Calculated properties

When MnTc2N3 (P4/mmm) is calculated with r2SCAN meta-GGA, the shear modulus is 167 GPa and the Young's modulus is 420 GPa. When Ta2V3B4 (Immm) is calculated with r2SCAN meta-GGA, the shear modulus is 208 GPa and the Young's modulus is 499 GPa. We ran r2SCAN meta-GGA on CeNiGa (P-62m) and found that its shear modulus is 42 GPa and its Young's modulus is 110 GPa. We ran r2SCAN meta-GGA on ZrCu (Pm-3m) and found that its shear modulus is 40 GPa and its Young's modulus is 109 GPa. Measurements on ZrCu (amorphous) find a shear modulus of 31.3 GPa and a Young's modulus of 85.3 GPa (293 K). We ran DFT (PBE) on DyGa (Cmcm) and found that its shear modulus is 41 GPa and its Young's modulus is 102 GPa. We ran r2SCAN meta-GGA on LuCuZnAs2 (P3m1) and found that its shear modulus is 40.8 GPa and its Young's modulus is 106 GPa. We ran r2SCAN+rVV10 on PbFCl-type LaSF and found that its shear modulus is 49 GPa and its Young's modulus is 127 GPa. We ran r2SCAN+rVV10 on Cs3Mg2ZnBi3 (Pmmn) and found that its shear modulus is 11 GPa and its Young's modulus is 27 GPa. We ran r2SCAN+rVV10 on B2O3 (R-3c) and found that its shear modulus is 39.8 GPa and its Young's modulus is 97.1 GPa. As measured, B2O3 (amorphous) has a Young's modulus of 17.4 GPa (293 K). As measured, B2O3 (amorphous, glass) has a shear modulus of 6.55 GPa (298 K). We ran r2SCAN meta-GGA on LuCoTe (F-43m) and found that its shear modulus is 66 GPa and its Young's modulus is 167 GPa. When IrZn (R-3m) is calculated with r2SCAN meta-GGA, the shear modulus is 98 GPa and the Young's modulus is 257 GPa. We ran r2SCAN meta-GGA on matlockite-type EuOCl and found that its shear modulus is 37 GPa and its Young's modulus is 94 GPa. We ran r2SCAN+rVV10 on Rb3BeCl5 (Fm-3m) and found that its shear modulus is 9 GPa and its Young's modulus is 23 GPa. We ran DFT (PBE) on LaOsIrSi2 (I-4m2) and found that its shear modulus is 94.8 GPa and its Young's modulus is 234 GPa. When Mo3Be8Al (R3m) is calculated with r2SCAN meta-GGA, the shear modulus is 126 GPa and the Young's modulus is 307 GPa. When BaCuAs (P6_3/mmc) is calculated with r2SCAN+rVV10, the shear modulus is 39 GPa and the Young's modulus is 97 GPa. When La3Cd (Pm-3m) (NSP calculation) is calculated with r2SCAN meta-GGA, the shear modulus is 20 GPa and the Young's modulus is 50 GPa. We ran DFT (PBE) on Be2(BO3)F (R32) and found that its shear modulus is 55 GPa and its Young's modulus is 143 GPa. When SiN2H2 (I-42d) is calculated with r2SCAN meta-GGA, the shear modulus is 36 GPa and the Young's modulus is 86 GPa. We ran r2SCAN meta-GGA on TaOsGe (Pnma) and found that its shear modulus is 90 GPa and its Young's modulus is 242 GPa. When KGaF4 (P-6) is calculated with r2SCAN meta-GGA, the shear modulus is 18 GPa and the Young's modulus is 43 GPa. When CsTaO2Br2 (P-62m) is calculated with r2SCAN+rVV10, the shear modulus is 17 GPa and the Young's modulus is 42 GPa. We ran r2SCAN+rVV10 on TlAuS (Pmma) and found that its shear modulus is 5.5 GPa and its Young's modulus is 15.5 GPa. We ran r2SCAN meta-GGA on ZrMoSi (Pnma) and found that its shear modulus is 107 GPa and its Young's modulus is 270 GPa. We ran r2SCAN+rVV10 on TlYS2 (R-3m) and found that its shear modulus is 30 GPa and its Young's modulus is 76 GPa. When PbCdTi2O6 (P-3) is calculated with r2SCAN meta-GGA, the shear modulus is 27 GPa and the Young's modulus is 68 GPa. When La5Zn14 (Cmmm) is calculated with DFT (PBE), the shear modulus is 18.4 GPa and the Young's modulus is 50 GPa. When Mn2Fe8C (Cmmm) is calculated with r2SCAN meta-GGA, the shear modulus is 42 GPa and the Young's modulus is 117 GPa. We ran r2SCAN meta-GGA on Mn3NiSi4 (R3) (NSP calculation) and found that its shear modulus is 130 GPa and its Young's modulus is 327 GPa. We ran DFT (PBE) on CaLaB8 (Cmmm) and found that its shear modulus is 134 GPa and its Young's modulus is 313 GPa. We ran DFT (PBE) on Ti3MoAl2 (P-3m1) and found that its shear modulus is 66.9 GPa and its Young's modulus is 173 GPa. We ran DFT (PBE) on TmCoNi3B4 (Pmn2_1) and found that its shear modulus is 82 GPa and its Young's modulus is 220 GPa.